Simulation summary

When MoOCl3* → MoCl3* + O* on Mo(110) precovered with 10.7 NH/nm² (cell cross-section 1.12 nm^2) is calculated with harmonic transition-state theory on optB88-vdW//rev-vdW-DF2 (remark: the same calculation in rev-vdW-DF2 missed its lab check on clean surfaces' barriers; the layer rearranges into a higher form than its reference, and a lower one may exist; may be too fast, as any rise to the separated fragments isn't counted; further bonds break past the saddle), the log10 of the reactive uptake coefficient at 300 °C, excluding site blocking by the layer is 0.0.
When the reaction Ru(EtCp)2* → Ru(cyclo[C(CHCH3)CHCHCHCH])(EtCp)* + H* on Ru(0001) precovered with 3.8 CO per nm² (cell cross-section 1.59 nm^2) is calculated with harmonic transition-state theory on optB88-vdW//rev-vdW-DF2 (remark: the same calculation in rev-vdW-DF2 missed its lab check on clean surfaces' barriers; any barrier to entering the layer is left out; may be too fast, as any rise to the separated fragments isn't counted), the log10 of the reactive uptake coefficient at 300 °C, excluding site blocking by the layer is 0.0.
When SiH2Cl2(a) → SiHCl2(a) + H(a) on Si-terminated TaSi2(10-12) predosed to a coverage of 17.7 Ta atoms/nm² (cell cross-section 1.53 nm^2) is calculated with harmonic transition-state theory on optB88-vdW//rev-vdW-DF2 (remark: the same calculation in rev-vdW-DF2 missed its lab check on clean surfaces' barriers; the layer has a lower arrangement that the search missed; the barrier may be far too high, as the path may not begin at the reactant's lowest pose; the saddle is mainly another motion than the bond's breaking; further bonds break past the saddle), the log10 of the probability of reaction per surface impingement from the gas at 300 °C is 0.0.
We ran harmonic transition-state theory on rev-vdW-DF2 on the reaction Ir(CH2CHCHCH2)(Cp)* → Ir(CH2CHCCH2)(Cp)* + H* on Ir(111) precovered with 5.6 NH per nm² (cell cross-section 1.61 nm^2) (remark: this method missed its lab check on clean surfaces' barriers; the layer has a lower arrangement that the search missed; counts from the reactant's rearranged layer; the top may be too high, as its layer is in a higher form than the reactant's; the search may have missed a lower arrangement of the layer; any barrier to entering the layer is left out; may be too fast, as any rise to the separated fragments isn't counted) and found that its log10 of the reactive uptake coefficient at 300 °C, excluding site blocking by the layer is -6.1.
We ran harmonic transition-state theory on RPBE//rev-vdW-DF2 on the reaction Ni(iPr-amd)2* → Ni(CH3CH(CH3)NC(CH2)NCH(CH3)CH3)(iPr-amd)* + H* on Ni/Si-terminated NiSi(111) precovered with 0.6 iPr-amd per nm² (1.54 nm² cell, iPr-amd: N,N'-diisopropylacetamidinate) (remark: may be too fast, as any rise to the separated fragments isn't counted) and found that its log10 of the reactive uptake coefficient at 300 °C, excluding site blocking by the layer is -36.8.